Computed values

Crystal  Symmetry  System  Functional  Remark  Result
Al3BiTe2  I4/mmm  -  BLYP  -  electronic DOS in a window of about ±0.4 eV centered on the Fermi energy 0.342 states/eV per atom
CoNi3Se2S2  Cmm2  superlattice period 1 + 1  MGGAC  -  electronic DOS in a window of about ±0.4 eV centered on the Fermi energy 0.627 states/eV per atom; DOS spin polarization near E_F 35.16 %; highest spin magnetic moment among all atomic sites 1.753 Bohr magnetons
Heusler NbCo2Ga  -  -  DFT-LDA  -  electronic DOS in a window of about ±0.4 eV centered on the Fermi energy 0.761 states/eV per atom; DOS spin polarization near E_F -4.22 %; highest spin magnetic moment among all atomic sites 0.812 Bohr magnetons
Hf4In  Immm  -  r2SCAN meta-GGA  -  electronic DOS in a window of about ±0.4 eV centered on the Fermi energy 0.898 states/eV per atom
FePtNiCu  I-4m2  -  r2SCAN meta-GGA  -  electronic DOS in a window of about ±0.4 eV centered on the Fermi energy 0.449 states/eV per atom; DOS spin polarization near E_F -42.74 %; highest spin magnetic moment among all atomic sites 3.263 Bohr magnetons
nickel monosilicide  Pmmn  -  MVS  -  electronic DOS in a window of about ±0.4 eV centered on the Fermi energy 0.261 states/eV per atom
TaNbMn2Fe2  Imm2  superlattice period 1 + 1  r2SCAN meta-GGA  -  electronic DOS in a window of about ±0.4 eV centered on the Fermi energy 1.336 states/eV per atom
Hf2ZrN  Cmmm  -  HISS  -  electronic DOS in a window of about ±0.4 eV centered on the Fermi energy 0.342 states/eV per atom
AgInSTe  R3m  -  MS-PBEl  -  electronic DOS in a window of about ±0.4 eV centered on the Fermi energy 0.315 states/eV per atom
VMo2Si3C6  P3m1  -  OFR2  -  electronic DOS in a window of about ±0.4 eV centered on the Fermi energy 0.447 states/eV per atom
Hf2Ru2SiGe  P-6m2  superlattice period 2 + 2  r2SCAN+SOC  -  electronic DOS in a window of about ±0.4 eV centered on the Fermi energy 0.599 states/eV per atom
MgPt2Si2  Cmcm  -  r2SCAN meta-GGA  -  electronic DOS in a window of about ±0.4 eV centered on the Fermi energy 0.240 states/eV per atom
Lu2SbBi  R-3m  -  DFT-LDA  -  electronic DOS in a window of about ±0.4 eV centered on the Fermi energy 0.172 states/eV per atom
Mo2AsP  Pmm2  superlattice period 3 + 3  DFT (PBEsol)  -  electronic DOS in a window of about ±0.4 eV centered on the Fermi energy 0.443 states/eV per atom
alpha-MoB2  P6/mmm  -  DFT (PBEsol)  -  electronic DOS in a window of about ±0.4 eV centered on the Fermi energy 0.483 states/eV per atom
Hf3Zr3FeSe2  P31m  superlattice period 2 + 2  r2SCAN+rVV10  -  electronic DOS in a window of about ±0.4 eV centered on the Fermi energy 0.625 states/eV per atom
Y2Ag2SiGe  P-6m2  superlattice period 1 + 1  r2SCAN meta-GGA  -  electronic DOS in a window of about ±0.4 eV centered on the Fermi energy 0.327 states/eV per atom
Ag4PtAu  P-3m1  2 + 2 superlattice  DFT (PBEsol)  -  electronic DOS in a window of about ±0.4 eV centered on the Fermi energy 0.312 states/eV per atom
A15 Nb3Rh  -  -  r2SCAN+rVV10  -  electronic DOS in a window of about ±0.4 eV centered on the Fermi energy 0.817 states/eV per atom
Ti2ZnCdMg4  P4/mmm  superlattice period 1 + 1  TASK  not the ground state; doubtful: the cells may be in different spin or electronic states, so their differences needn't come from the stated change  electronic DOS in a window of about ±0.4 eV centered on the Fermi energy 0.409 states/eV per atom
GaInO2  R-3m  -  DFT-LDA  -  electronic DOS in a window of about ±0.4 eV centered on the Fermi energy 0.139 states/eV per atom
CdHgSe2  R-3m  -  SCAN+rVV10  -  electronic DOS in a window of about ±0.4 eV centered on the Fermi energy 0.383 states/eV per atom
TaW3  Fm-3m  -  HSE06 hybrid DFT  -  electronic DOS in a window of about ±0.4 eV centered on the Fermi energy 0.327 states/eV per atom
Ir2SnGe  P-6m2  superlattice period 1 + 1  SOGGA  -  electronic DOS in a window of about ±0.4 eV centered on the Fermi energy 0.365 states/eV per atom; G_H 57.80 GPa; polycrystalline Young's modulus (Hill) 157.8 GPa; highest zone-center phonon frequency of the computed cell 194.9 1/cm; Poisson's ratio ν_H in the Hill approximation 0.365; longitudinal sound velocity v_l (polycrystalline) 4.455 km/s
La2ZrTiGe2  P-4m2  -  BEEF-vdW  -  electronic DOS in a window of about ±0.4 eV centered on the Fermi energy 1.314 states/eV per atom
FeCoPt2  Pmm2  -  DFT (PBEsol)  -  electronic DOS in a window of about ±0.4 eV centered on the Fermi energy 0.908 states/eV per atom; DOS spin polarization near E_F -35.00 %; highest spin magnetic moment among all atomic sites 3.012 Bohr magnetons
Fe2CoNi4W  P4/mmm  superlattice period 2 + 2  DFT (PBEsol)  -  electronic DOS in a window of about ±0.4 eV centered on the Fermi energy 0.898 states/eV per atom; DOS spin polarization near E_F -36.14 %; highest spin magnetic moment among all atomic sites 2.661 Bohr magnetons
LaCuAu2  Cmcm  -  vdW-DF3-opt2  -  electronic DOS in a window of about ±0.4 eV centered on the Fermi energy 0.466 states/eV per atom
Pd4GeSi  P4/mmm  -  r2SCAN meta-GGA  -  electronic DOS in a window of about ±0.4 eV centered on the Fermi energy 0.379 states/eV per atom
1T-tantalum disulfide  P-3m1  -  HSE12s  -  electronic DOS in a window of about ±0.4 eV centered on the Fermi energy 0.404 states/eV per atom
MnV2Mo  Immm  -  r2SCAN meta-GGA  -  electronic DOS in a window of about ±0.4 eV centered on the Fermi energy 0.666 states/eV per atom
CdHgS2  P4/mmm  superlattice period 1 + 1  WC  -  electronic DOS in a window of about ±0.4 eV centered on the Fermi energy 0.252 states/eV per atom